Calculated properties

Na2TcI6 (space group No. 148), Te at the I position (Te_I), 1 in 24 / HSE (remark: doubtful: the cells may be in different spin or electronic states, so their differences needn't come from the stated change) / N(E) within ~0.4 eV of EF: 0.415 states/eV per atom
Cu5AsSe6 (space group No. 12), neutral Se monovacancy (V_Se) (site 1 of 2), 36-atom cell / GGA-PBEsol / N(E) within ~0.4 eV of EF: 0.433 states/eV per atom
CrRu3Al2 (space group No. 65) / GGA-PBEsol / magnetic moment: 0.13 μB per atom
AgPSe (space group No. 62) / HISS+SOC (remark: doubtful) / calculated minimum direct band gap: 0.399 eV